First-principles data

the reaction CFCO* → CF* + CO* on Ru(0001) by harmonic transition-state theory on RPBE//rev-vdW-DF2 → log10 of the forward rate constant in s⁻¹ at 200 °C 11.5, log10 of the forward rate constant in s⁻¹ at 300 °C 11.8, log10 of the forward rate constant in s⁻¹ at 400 °C 12.0, log10 of the reverse reaction rate per site in s⁻¹ at unit coverages and 300 °C -2.5
reaction Mo(N(CH3)2)4* → Mo(CH3NCH2)(N(CH3)2)3* + H* on Mo(321) by harmonic transition-state theory on rev-vdW-DF2 (remark: this method missed its lab check on barriers; the barrier may be far too high, as the path may not begin at the reactant's lowest pose) → log10 of the forward rate constant in s⁻¹ at 200 °C 9.2, log10 of the forward rate constant in s⁻¹ at 300 °C 9.9, log10 of the forward rate constant in s⁻¹ at 400 °C 10.4, log10 of the reverse reaction rate per site in s⁻¹ at unit coverages and 300 °C 1.7, log10 of the reactive sticking probability at 300 °C 0.0